In<sub>5</sub>AlP<sub>6</sub> (P3m1, No. 156)
functional: HSE06+D3(BJ)
calculated bandgap: 1.52 eV

CaHfO2F2 (R3m), -2.4% uniaxial strain along [11-20], other dimensions held
functional: DFT-LDA
strain energy: 6.260 meV atom⁻¹
uniaxial stress (tension positive): -6.902 GPa

ordered PbSe<sub>0.125</sub>Te<sub>0.875</sub> (C2/m, No. 12)
functional: PET-MAD-S 1.6 (machine-learned potential)
G<sub>VRH</sub>: 20.19 GPa
E<sub>VRH</sub>: 51.69 GPa
ν<sub>H</sub>: 0.280
longitudinal sound velocity v<sub>l</sub> (polycrystalline): 2.889 km s⁻¹
v<sub>t</sub> (polycrystal): 1.596 km s⁻¹
Debye temperature derived from elastic moduli: 162.7 K

wurtzite GaN (P63mc), +3% biaxial strain in the (0001) plane
functional: DFT (PBE)
lowest Γ-point phonon frequency excluding acoustic modes (imaginary reported as negative): 136.8 cm⁻¹
average high-frequency dielectric constant: 6.385
directionally averaged long-wavelength refractive index: 2.527
experiment: unstrained GaN (P63mc): electronic permittivity = 5.47 (from refractive index squared); unstrained GaN (wurtzite, P63mc): refractive index = 2.4 (at 555 nm, 300 K)